{"formula": "CuAl2O4", "sg": "Cm", "case": "at 300 K", "xc": "r2SCAN meta-GGA", "ω at 50% κph accumulation [cm⁻¹]": 71, "ω at 90% κph accumulation [cm⁻¹]": 270}
{"formula": "BaNbO2N", "sg": "P4mm", "case": "at 600 K", "xc": "r2SCAN meta-GGA", "ω at 50% κph accumulation [cm⁻¹]": 83, "ω at 90% κph accumulation [cm⁻¹]": 383}
{"formula": "orthorhombic yttrium oxyfluoride (YOF)", "sg": "Pnma, No. 62", "case": "at 600 K", "xc": "r2SCAN meta-GGA", "ω at 50% κph accumulation [cm⁻¹]": 98, "ω at 90% κph accumulation [cm⁻¹]": 412}
{"formula": "half-Heusler titanium cobalt antimonide", "case": "at 600 K", "xc": "r2SCAN meta-GGA", "ω at 50% κph accumulation [cm⁻¹]": 86, "ω at 90% κph accumulation [cm⁻¹]": 166}
{"formula": "Ba3MgIr2O9", "sg": "P-3m1", "case": "at 300 K", "xc": "r2SCAN meta-GGA", "ω at 50% κph accumulation [cm⁻¹]": 65, "ω at 90% κph accumulation [cm⁻¹]": 144}
{"formula": "ZrCl3", "sg": "C2/m", "case": "at 300 K", "xc": "r2SCAN+rVV10", "ω at 50% κph accumulation [cm⁻¹]": 40, "ω at 90% κph accumulation [cm⁻¹]": 98}
{"formula": "rhombohedral AlLu3O6", "sg": "R-3, No. 148", "case": "at 300 K", "xc": "r2SCAN meta-GGA", "ω at 50% κph accumulation [cm⁻¹]": 56, "ω at 90% κph accumulation [cm⁻¹]": 113}
{"formula": "rhombohedral MoLa6O12", "sg": "R-3, No. 148", "case": "at 300 K", "xc": "r2SCAN meta-GGA", "ω at 50% κph accumulation [cm⁻¹]": 46, "ω at 90% κph accumulation [cm⁻¹]": 131}
{"formula": "rhombohedral BiYCa2O6", "sg": "R3, No. 146", "case": "at 300 K", "xc": "r2SCAN meta-GGA", "ω at 50% κph accumulation [cm⁻¹]": 57, "ω at 90% κph accumulation [cm⁻¹]": 146}
{"formula": "monoclinic barium metasilicate (BaSiO3)", "sg": "C2/c, No. 15", "case": "at 600 K", "xc": "r2SCAN meta-GGA", "ω at 50% κph accumulation [cm⁻¹]": 42, "ω at 90% κph accumulation [cm⁻¹]": 118}
{"formula": "orthorhombic IrCa3N3", "sg": "Cmcm, No. 63", "case": "at 600 K", "xc": "r2SCAN meta-GGA", "ω at 50% κph accumulation [cm⁻¹]": 60, "ω at 90% κph accumulation [cm⁻¹]": 198}
{"formula": "monoclinic lanthanum calcium borate (CaLa2B10O19)", "sg": "C2, No. 5", "case": "at 600 K", "xc": "r2SCAN meta-GGA", "ω at 50% κph accumulation [cm⁻¹]": 71, "ω at 90% κph accumulation [cm⁻¹]": 482}
{"formula": "Cs2Pt3Se4", "sg": "Fmmm", "case": "at 300 K", "xc": "r2SCAN+rVV10", "ω at 50% κph accumulation [cm⁻¹]": 36, "ω at 90% κph accumulation [cm⁻¹]": 89}
{"formula": "hexagonal Ga2CuAgO4", "sg": "P-6m2, No. 187", "case": "at 300 K", "xc": "r2SCAN meta-GGA", "ω at 50% κph accumulation [cm⁻¹]": 82, "ω at 90% κph accumulation [cm⁻¹]": 204}
{"formula": "scheelite-type holmium orthovanadate", "case": "at 300 K", "xc": "r2SCAN meta-GGA", "ω at 50% κph accumulation [cm⁻¹]": 65, "ω at 90% κph accumulation [cm⁻¹]": 237}
{"formula": "LaCrSe3", "sg": "Pnma", "case": "at 300 K", "xc": "r2SCAN meta-GGA", "ω at 50% κph accumulation [cm⁻¹]": 54, "ω at 90% κph accumulation [cm⁻¹]": 121}